[optB88-vdW//rev-vdW-DF2] Hf/N-terminated HfN(100) with adsorbed HfNI2 (remark: the same calculation in rev-vdW-DF2 missed its lab check; the program warned about an electronic state): formation energy (against Hf(s), HI(g), NH3(g) and H2(g)) = -5.92 eV
[DD-RSH-CAM] wurtzite AlN (P63mc), Ta on Al's site: highest stable charge = 2 e, lowest stable charge = -1 e
[transition-state theory on optB88-vdW//r2SCAN+rVV10] bare Cu(111) surface, reaction [C6H6N]* + HfCp2Cl2 → Cl* + [C6H6N]Hf(C5H5)2Cl (HfCp2Cl2 = dichlorobis(cyclopentadienyl)hafnium) at a full inhibitor layer of aniline (bound by aniline → C6H6N* + ½ H2; 5.4 per nm²), 1.48 nm² surface unit cell, gas-phase pressure of 10 Pa (remark: not checked against measurements; a higher saddle may lie on the way; a surface atom is drawn up, over an unknown barrier; an inhibitor lifts off the surface, over an unknown barrier; an unconfirmed saddle; with estimated vibrations): Arrhenius activation energy of the reaction from the adsorbed state (250 °C) = 1.63 eV, log10 of the rate constant of the reaction from the adsorbed state in s⁻¹ (250 °C) = -3.1, log10 of the reverse rate constant in s⁻¹ (250 °C) = 2.9, log10 of the reaction probability per collision (250 °C) = -15.9
[optB88-vdW on rev-vdW-DF2 geometries] clean (-111) surface of monoclinic HfO2, ordered monolayer of the phosphonic acid C11H25O3P (R-PO(OH)2 → RPO3H* + H*, R = undecyl, H* on a surface anion), 2-molecule cell, 4.58 molecules/nm² (remark: this kind of calculation missed its lab check; such changes were mostly too negative; a proton has passed between the heads, so the equation gives their average form): change in work function on coating (the step in the vacuum level, with no band bending) = -1.32 eV
[RPBE ΔSCF on r2SCAN+rVV10 geometries] RuAl(110) (clean surface), Cl atom (bonded to Al and 2 Ru of the surface; one of 3 alike) of reacted SiMeCl3 (split into CH3Si (on Al and Ru) and 3 × Cl (on Al and Ru)), surface coverage 1.00 nm⁻² (remark: not checked against measurements; other products may be lower): core-level Cl 2p3/2 binding-energy shift (relative to Cl bonded to Si in gaseous SiMeCl3, after adding the adsorbate-free surface's work function) = -2.66 eV
[PBEsol ΔSCF on r2SCAN+rVV10 geometries] α-cristobalite SiO2(101) surface with 4.9 single silanol groups per nm², O atom (in C2F3O2; bonded to C; accepting an H bond from O) of the adsorbed product of the step OH* + CF3COOH → O2CCF3* + H2O, surface coverage 0.61 nm⁻² (remark: not checked against measurements; the product may have lower forms): core-level O 1s binding-energy shift (relative to O bonded to C in gaseous CF3COOH) = -0.89 eV
[r2SCAN+rVV10] amorphous Si3N4 substrate covered with NH2 at 4.3 per nm² and NH at 4.3 per nm², etch step (*N)SiF3 + H2O(g) → *NH + SiF3(OH)(g) (H2O breaking the last Si-N back bond; once the site has reacted with 2 HF; the site also has a dative bond to *NH2), attack on the 1.73 Å bond of Si, initially 1.61, 1.61 and 1.63 Å from its three F neighbours and 1.73 and 2.15 Å from its two N neighbours, 1.16 nm² slab cell (remark: one patch of a glass that a learned potential made; one site of one small amorphous model; the surface is metastable, as it has a lower form): highest occupied level of the slab (before the step, relative to vacuum) = -4.94 eV, lowest unoccupied level of the slab (before the step, relative to vacuum) = -0.98 eV, change in the cell's outward dipole (at the transition state, from the surface before the step) = -0.10 e Å, Hirshfeld charge of the reacting Si atom (at the transition state) = 0.48 e
[HSE06 on r2SCAN geometries] amorphous InGaZnO4, O atom (bonded to 1 In, 1 Ga and 2 Zn; 2.98 Å from the defect) at an O vacancy holding one H (charge -1; as H on metal; the missing O was bonded to 1 In and 2 Zn; nearest metals Zn at 1.9 Å, In at 2.2 Å, Zn at 2.4 Å, Ga at 3.0 Å and Zn at 3.5 Å) (remark: such values missed their lab check; a learned potential made the glass; metals trap two of the electrons, and in HSE06 such forms are almost never as stable as charge +1): quadrupole coupling C_Q of ¹⁷O = 3.52 MHz
[r2SCAN ΔSCF] cubic yttria (Ia-3, cubic), Sb-on-Y substitution (Sb_Y), charge +2, on the Y site with 6 O at 2.28 Å, atom: Y with 6 O at 2.21 to 2.43 Å, 3.5 Å from the defect (remark: such values missed their lab check, which had only other elements): core-level Y 3d binding-energy shift (relative to the same site in the perfect crystal) = 0.72 eV, core-level Y 3d binding-energy shift (relative to the mean over Y's sites in the perfect crystal) = 0.70 eV, initial-state part of the Y 3d shift (relative to the same site in the perfect crystal) = 0.72 eV, final-state (screening) part of the Y 3d shift (relative to the same site in the perfect crystal) = 0.00 eV
[r2SCAN+rVV10] amorphous WO3 with 4.1 OH per nm² (a model of tungsten's native oxide), reaction [C4H9S]* + MoCl5 → Cl* + [C4H9S]MoCl4 at a full inhibitor layer of butanethiol (bound by BuSH + OH* → C4H9S* + H2O; 4.1 per nm²), 1.46 nm² cell (remark: not checked against measurements; one patch of a glass that a learned potential made; other bonds change too): reaction energy (from the separated reactants to the separated products) = 0.82 eV
[HSE06 on r2SCAN geometries] amorphous InGaZnO_x (In/Ga/Zn molar ratio 2/1/2), O atom (bonded to 3 In and 1 Ga; 3.11 Å from the defect) at an O vacancy (charge 0; the missing O was bonded to 2 In and 2 Zn; nearest metals In at 2.0 Å, In at 2.2 Å, Zn at 2.6 Å, Zn at 3.1 Å and In at 3.7 Å) (remark: such values missed their lab check; a learned potential made the glass; it may ionize in a larger cell): quadrupole coupling C_Q of ¹⁷O = 3.13 MHz
[r2SCAN+rVV10] perovskite CaZrO3, (001) film at -3% biaxial strain, space group P21/m (remark: not checked against measurements): share of O in the valence band edge = 0.96, share of Zr in the conduction band edge = 0.85, share of O in the conduction band edge = 0.08, share of Ca in the conduction band edge = 0.07
[r2SCAN-D4//ωB97X-D3(BJ)] gas-phase O⁺ formation via e⁻ + LaO → La + O⁺ + 2e⁻ (remark: not checked against measurements; includes a large, rough spin-orbit shift; an atom's spin-orbit lowering may be too small): thermochemical threshold energy at 0 K = 21.46 eV
[DD-RSH-CAM] corundum-type gallium(III) oxide, Y-on-Ga substitution (Y_Ga): distance from the Y atom to its nearest neighbour, O (charge +2) = 2.05 Å, displacement of the Y atom from the lattice site (charge +2) = 0.39 Å, distance from the Y atom to its nearest neighbour, O (charge +1) = 2.11 Å, displacement of the Y atom from the lattice site (charge +1) = 0.24 Å, distance from the Y atom to its nearest neighbour, O (charge 0) = 2.11 Å, displacement of the Y atom from the lattice site (charge 0) = 0.18 Å
[ωB97X-D3(BJ)] gaseous RuFCl2⁻, quintet, anion of: dichlorofluororuthenium: Ru-F distance = 1.982 Å, Ru-Cl distance (center to ligand) = 2.357 Å, Cl-Ru-Cl angle = 121 degrees, Cl-Ru-F angle = 120 degrees
[r2SCAN meta-GGA] monoclinic P21/c ZrO2 with 6.25% cation-site Pb doping and 3.12% of O sites vacant for charge compensation, σ = 0, single SQS configuration, Zr30Pb2O62: mean static permittivity (at fixed strain) = 21.9, lowest principal static permittivity (at fixed strain) = 18.6, middle principal static permittivity (at fixed strain) = 22.5, highest principal static permittivity (at fixed strain) = 24.7
[optB88-vdW//r2SCAN+rVV10] amorphous Al2O3 with 7.2 OH per nm², reaction O-H* + PH2(tBu) → O-PH(tBu)* + H2 (PH2(tBu) = (tert-butyl)phosphine), 1.11 nm² cell (remark: not checked against measurements; one patch of a glass that a learned potential made; the slab has a lower form): reaction energy (from the separated reactants to the adsorbed products) = -0.71 eV, reaction energy (from the separated reactants to the separated products) = -0.63 eV, desorption energy of the gaseous product = 0.08 eV
[r2SCAN+rVV10] clean 2×1-reconstructed Si(001) surface, gain peak (mostly the scissor of PH2 bonded to Ge) in the infrared difference spectrum (after less before, reacting groups only, field normal to the surface, 20 cm-1 line width) of the step PH3(g) → PH2* + H* (at the two atoms of one dimer (bare Ge and bare Ge)), cell area 2.4 nm² (remark: the product may have lower forms): harmonic wavenumber = 1080 cm-1
[one-shot HSE06 on r2SCAN+rVV10 orbitals and geometries] free-standing (001)-oriented anatase TiO2 film (I41/amd, 6 cation layers thick), 2×2 cell, with 1 × (O replaced by 2 Cl) on each face per 57 Å² cell (remark: not checked against measurements; these methods wrongly put other TiO2 phases below rutile): energy relative to the bulk rutile (P42/mnm) phase and free HCl and H2O at 0 K = 93.7 meV per cation, energy of the crystal that it was cut from relative to the bulk rutile (P42/mnm) phase = -90.5 meV per cation
[r2SCAN with a full core hole] amorphous InGaZnO_x (In/Ga/Zn molar ratio 1/2/1), O atom (neighbours Ga at 1.87 Å (which has 4 O), In at 2.11 Å (5 O), In at 2.22 Å (6 O), In at 2.58 Å (4 O); 2.07 Å from the defect) at an O vacancy (charge 0; the missing O was bonded to 3 In and 1 Ga; nearest metals In at 1.3 Å, Ga at 2.0 Å, In at 2.4 Å, In at 2.5 Å and Zn at 3.1 Å) (remark: such values missed their lab check; a learned potential made the glass): shift of the onset of the O K-edge absorption (relative to the same atom without the defect) = -0.04 eV, shift of the centroid of the O K-edge absorption (relative to the same atom without the defect) = 0.14 eV
[ωB97M-V/C-PCM//B3LYP-D4] the aqueous cleavage of the Si-Si bond of Si(OH)2F-SiH3 (a cluster model of silicon) by HF2⁻, 3 further explicit waters, etchant at 1 mol/L, associative path (remark: this method missed its lab check): Gibbs energy barrier at 25 °C (largest rise from the reactants or any minimum reached first) = 59.4 kJ/mol, log10 of the Eyring rate per bond in s⁻¹ (25 °C, 1 mol/L of etchant) = 2.4
[r2SCAN meta-GGA] zinc-blende gallium(III) arsenide, migration of the Cl interstitial, path: the lowest for long-range travel, charge +1 (remark: a rival form or path lies close; this method missed its lab check): migration volume (positive if pressure raises the barrier) = 4.0 Å³, slope of the migration barrier with tensile biaxial strain in the (001) plane (minimum over orientations) = -58 meV/%, slope of the migration barrier with tensile biaxial strain in the (001) plane (maximum over orientations) = 55 meV/%, slope of the migration barrier with tensile strain under uniaxial stress along [110] (minimum over orientations) = -29 meV/%, slope of the migration barrier with tensile strain under uniaxial stress along [110] (maximum over orientations) = 29 meV/%
[PBE0-D3(BJ)//ωB97X-D3(BJ)] reactant complex of the gas-phase reaction RuCp2 + Si(OH)3(Si(OH)3) → Ru(Si(OH)3)Cp + Si(OH)3(cyclo[CHCHCHCHCH]), singlet; second reactant: a molecular model of an oxygen vacancy, which is an Si-Si bond; surface modeled: silica (remark: not checked against measurements): enthalpy at 298 K relative to the separated reactants = -41.5 kJ/mol
[r2SCAN meta-GGA] wurtzite AlN with 8.33% La on the cation sublattice, film orientation (0001), +1% biaxial strain, single quasi-random Al44La4N48 supercell, mono-domain (remark: not checked against measurements): elastic constant C11 = 321 GPa, elastic constant C12 = 120 GPa, elastic constant C13 = 104 GPa, elastic constant C33 = 315 GPa, elastic constant C44 = 102 GPa